1. one Cl2 molecule on free-standing monolayer h-BN with a six-atom hole (one ring) whose 6 rim atoms each carry one H, dissociated: r2SCAN+rVV10 (remark: bonds of the sheet break open; the molecule pulls one of the sheet's atoms from its place; HCl comes free of the sheet; one such state, which may not be the lowest) Bader charge of the molecule's atoms together -1.11 e, shortest distance from the molecule's Cl to the sheet's B 1.80 Å, shortest distance from the molecule's Cl to the sheet's H 1.30 Å, net spin moment 0.00 μB
2. one Cl2 molecule + free-standing holey graphene (six-atom ring vacancy, 6 rim atoms each decorated with a single H), dissociated: r2SCAN+rVV10 (remark: Cl comes free of the sheet; one such state, which may not be the lowest) Bader charge of the molecule's atoms together -0.97 e, shortest distance from the molecule's Cl to the sheet's C 1.85 Å, net spin moment 0.00 μB